{"formula": "SrSnS2", "sg": "P21/m", "case": "(010) surface, 8.3 Å film", "xc": "HSE12s", "ionization energy [eV]": 4.8}
{"formula": "BaAu₂P₄(100) slab", "sg": "Fddd", "case": "4.9 Å film", "xc": "rev-vdW-DF2", "ionization energy [eV]": 4.1}
{"formula": "CuGePSe(112̄0) slab", "sg": "R3m", "case": "9.6 Å film", "xc": "r²SCAN+SOC", "ionization energy [eV]": 5.0}
{"formula": "lonsdaleite Si(101̄1) slab", "case": "13.2 Å film, hydrogen-capped", "xc": "LDA", "ionization energy [eV]": 4.6}